When Pd2La2O5 (P42/m) is measured, the density is 7.555 g/cm³ (powder, X-ray).
Task: estimate the r2SCAN meta-GGA result for Pd₂La₂O₅ (P4₂/m).
Answer: energy above hull 0.0 meV/atom, cohesive energy 5.76 eV/atom and density 7.48 g/cm³

Task: estimate the r2SCAN meta-GGA result for Al₄PtIrY₂ (Amm2).
Answer: reflectance (450 nm) 46 %, reflectance (550 nm) 53 %, reflectance (633 nm) 57 % and reflectance (650 nm) 58 %

Q: What does r2SCAN meta-GGA give for CrMoB (Pmma)?
A: The mean Bader charge (Mo) is 0.56 e, the mean Bader charge (Cr) is 0.50 e and the mean Bader charge (B) is -1.07 e.

Task: estimate the r2SCAN+rVV10 result for PdBi₂F₈ (C2/m).
Answer: mean Bader charge (Bi) 2.28 e, mean Bader charge (Pd) 1.35 e and mean Bader charge (F) -0.74 e